Computed values

At the r²SCAN level, a cadmium-on-palladium substitution (site 2 of 2) in D022 TaPd3 (space group I4/mmm) (1 in 27) shows a substitution energy of 1.21 eV.

According to r²SCAN, Sr substituting for Ca (12-fold site) in Ca3Cu (space group P4/mmm) (1 in 24) has a lattice constant a of 3.660 Å, a c of 9.597 Å, an average of the 12 shortest interatomic distances from the doping site of 3.944 Å and a per-atom volume change ΔV/V0 of 0.933 %.

At the r²SCAN+SOC level, a neutral hafnium antisite on the niobium site in tetragonal Hf4NbN4 (space group I4/m) (36-atom cell, from the pure elements) (remark: doubtful: it includes the strain energy of another functional's geometry) shows a formation energy E_f of -0.42 eV.

At the r²SCAN level, RhSb2 (space group P21/c) shows a minimum interatomic distance of 2.603 Å.

According to PBEsol+DMFT, trigonal Fe3Co2Pt(10-10) (space group P-3m1) (7.0 Å film) has a calculated Eg of 0.00 eV.

At the r²SCAN level, Se substituting for Te (3-fold site) in Sb4Te3 (space group R-3m) (1 in 12) (remark: doubtful) shows a c of 43.44 Å.

At the HLE17 level, tetragonal Ga2SnBi2(101) (space group I4/mmm) (11.2 Å film) shows a workfunction of 4.83 eV.

At the r²SCAN level, a phosphorus-on-indium substitution in CuAu-type copper indium sulfide (1 in 8) shows a lattice constant a of 3.914 Å, a c of 5.499 Å, an average of the 4 shortest interatomic distances from the doping site of 2.431 Å and a per-atom volume change ΔV/V0 of -0.744 %.